When the reaction OctPO3H2 → C8H18O3P* + H* (by O-H scission, opening one of the surface's Si-N bonds; OctPO3H2 = octylphosphonic acid) on amorphous Si3N4 with 4.3 NH2 and 4.3 NH per nm² (2.33 nm² cell) is calculated with r2SCAN+rVV10 (remark: one patch of a glass that a learned potential made; the slab has a lower form), the H–N separation at the saddle point for the bond that forms is 1.01 angstrom, the O–Si separation at the saddle point for the bond that forms is 1.71 angstrom, the O–H separation at the saddle point for the bond that breaks is 2.16 angstrom, the N–Si separation at the saddle point for the bond that breaks is 2.49 angstrom and the TS imaginary frequency (lower bound) is 148 cm⁻¹. When the reaction O-H* + ZrCp(NMe2)3 → O-Zr(C5H5)(NMe2)2* + HNMe2 (first ligand exchange) on hydroxylated α-cristobalite SiO2(101) with 4.9 single silanols per nm² (1.63 nm² cell) is calculated with r2SCAN+rVV10 (remark: the saddle covers only a later part of the step), the R(H-N) in the transition-state geometry, new bond is 1.04 angstrom, the R(Zr-O) in the transition-state geometry, new bond is 2.92 angstrom, the transition-state interatomic distance of the O–H bond broken in the reaction is 1.78 angstrom, the transition-state interatomic distance of the Zr–N bond broken in the reaction is 2.33 angstrom and the lower limit of the transition-state imaginary frequency is 56 cm⁻¹. We ran r2SCAN+rVV10 on the reaction iPrOH → OiPr* + H* (by O-H scission, with the H going to the surface's N; iPrOH = isopropanol) on bare TiN(100) slab (1.16 nm² cell) and found that its H–N separation at the saddle point for the bond that forms is 1.26 angstrom, its O–H separation at the saddle point for the bond that breaks is 1.27 angstrom, its TS imaginary frequency (lower bound) is 1066 cm⁻¹ and its ΔZPE‡ relative to the separated reactants is -0.13 eV. We ran r2SCAN+rVV10 on the reaction Si-H* + SiMe3(NMe2) → Si-SiMe3* + HNMe2 (SiMe3(NMe2) = (dimethylamino)trimethylsilane) on Si(100)-(2×1) with one Si–NH2 and one Si–H per dimer and all Si–NH2 sites along the same edge of the row (1.18 nm² cell) (remark: the saddle covers only part of the step) and found that its H–N separation at the saddle point for the bond that forms is 1.03 angstrom, its Si-Si separation at the saddle point (bond formed in the reaction) is 2.69 angstrom, its Si–H separation at the saddle point for the bond that breaks is 2.66 angstrom and its TS imaginary frequency (lower bound) is 49 cm⁻¹.